DFT results

BeO (P42/mnm) by DD-RSH-CAM → calculated energy band gap 11.42 eV; vs experiment: BeO (P63mc): band gap 10.4 eV
PdTlSe (C2/m, monoclinic) by r2SCAN → calculated energy band gap 0.00 eV